Within HSE06-D3//r2SCAN+rVV10, SiMe3(NMe2) adsorbed on bare 4H-SiC(11-20) (coverage 0.93 per nm², reacted: split into SiC4H12N (on C and Si) and CH3 (on Si), 1 Si-C bond opened) (remark: the same calculation in r2SCAN+rVV10 missed its lab check; other products may be lower) is found to have a reactive chemisorption energy, gas-phase reference (negative = exothermic) of -4.63 eV.
Within HSE06, the Ru_i defect in tetragonal InAlP2 (#115) is found to have a shortest Ru–P bond length, q = +2 of 2.54 angstrom, a shortest Ru–Al bond length, q = +1 of 2.52 angstrom, a shortest Ru–Al bond length, q = 0 of 2.46 angstrom, a shortest Ru–P bond length, q = -1 of 2.37 angstrom and a shortest Ru–P bond length, q = -2 of 2.47 angstrom.